## ordered HgSe0.25Te0.75 (space group Pmm2)
PET-MAD-S 1.6+D3(BJ) (machine-learned potential) results
lowest optical phonon frequency at Γ (imaginary shown as negative): 16.25 cm^-1

## ScAl2Ga2N5 (space group R3m)
PBEsol results
lowest optical phonon frequency at Γ (imaginary shown as negative): 75.62 cm^-1
mean high-frequency relative permittivity: 5.751
mean long-wavelength refractive index: 2.398
double refraction (ne − no): -0.066

## Z-phase TaCrN (space group P4/nmm), +1% biaxial strain in the (100) plane, other dimensions held
HISS results
lowest optical phonon frequency at Γ (imaginary shown as negative): 115.5 cm^-1

## SrBi2S4 (space group R-3m)
r2SCAN+rVV10 results
lowest optical phonon frequency at Γ (imaginary shown as negative): 29.56 cm^-1